First-principles data

InCaSr₂N in P4/mmm, Zr_Sr, 1 out of 16 by vdW-DF2 -> density of electronic states g(E) within roughly 0.4 eV on either side of the Fermi level 0.773 states/eV per atom
Al₂CuSe₄ in P4̄2m by DFT (r2SCAN) -> density of electronic states g(E) within roughly 0.4 eV on either side of the Fermi level 0.514 states/eV per atom
Ag₃Pt₂ in R3̄m, Cd_Ag (next to 6 Ag and 6 Pt), 1 out of 21 by r²SCAN+SOC -> density of electronic states g(E) within roughly 0.4 eV on either side of the Fermi level 0.381 states/eV per atom
NbTa₂Hf₃C₆ in P3m1 by DFT (r2SCAN) -> density of electronic states g(E) within roughly 0.4 eV on either side of the Fermi level 0.238 states/eV per atom
InSc₈S₄ in I4/m, V_Sc[0] (site 1 of 2), 26 atoms/cell by hybrid DFT (HSE06) -> density of electronic states g(E) within roughly 0.4 eV on either side of the Fermi level 0.517 states/eV per atom
Ni₆PtFe₇ in P4/mmm, Co_Fe (site 1 of 4), 7.14% Co doping by DFT-PBEsol -> density of electronic states g(E) within roughly 0.4 eV on either side of the Fermi level 0.811 states/eV per atom, DOS spin polarization near EF -35.88 %, net spin magnetisation per cell 44.41 μB, largest local spin magnetic moment μ_spin 2.796 μB
GaAu₂La₂ in P4/mbm, Y_La, 1 out of 12 by hybrid DFT (HSE06) -> density of electronic states g(E) within roughly 0.4 eV on either side of the Fermi level 0.575 states/eV per atom
RhTa₂C in R3̄m, vanadium-on-tantalum substitution, 1 out of 14 by HSE12 -> density of electronic states g(E) within roughly 0.4 eV on either side of the Fermi level 0.347 states/eV per atom
Sn₃In₃Y₁₀ in P6̄2m by vdW-DF3-opt2 -> density of electronic states g(E) within roughly 0.4 eV on either side of the Fermi level 0.926 states/eV per atom
WCr in Pm-3m, V substituting for W, 25% V by TPSS -> density of electronic states g(E) within roughly 0.4 eV on either side of the Fermi level 0.570 states/eV per atom
AlInZr₆ in P4/mmm, Pb_In, 1 out of 4 by DFT (r2SCAN) -> density of electronic states g(E) within roughly 0.4 eV on either side of the Fermi level 0.896 states/eV per atom
Mg2Sn5 in P4/mbm by HSE12 (remark: doubtful) -> density of electronic states g(E) within roughly 0.4 eV on either side of the Fermi level 0.384 states/eV per atom